Simulation summary

α-CF4 [C2/c], +1% biaxial strain in the (001) plane
functional: evGW0@r²SCAN
calculated smallest direct gap: 15.23 eV

TaNb6WC4 [P3m1], -1% biaxial strain in the (0001) plane
functional: DFT (PBEsol)
volume: 13.4 Å³/atom

Be3HgS3Se [Pmm2]
functional: PET-OMat-S (machine-learned potential)
lowest optical phonon at the zone centre (negative if imaginary): 40.31 cm⁻¹

In6P3AsSb2 [P3m1]
functional: DFT (r2SCAN)
lattice constant a: 4.348 Å
lattice constant c: 21.40 Å
density: 5.215 g/cm³
mean distance to the nearest neighbour: 2.614 Å

ZnHg2MgTe4 [R3m], R3m ordering, 40% unlike pairs
functional: hybrid DFT (HSE06)
lattice constant a: 4.553 Å
lattice constant c: 44.53 Å
density: 6.239 g/cm³
mean distance to the nearest neighbour: 2.759 Å

Zr4C3O [R-3m]
functional: r²SCAN+D3(BJ)-ATM
density of states within about 0.2 eV of the Fermi level: 0.320 states/eV per atom

La4ZnCd2HgSi4 [C2], at 3 GPa
functional: BLYP
density of states within about 0.4 eV of the Fermi level: 0.627 states/eV per atom

LaPtGa2 [Cmcm]
functional: DFT (r2SCAN)
volume: 21.3 Å³/atom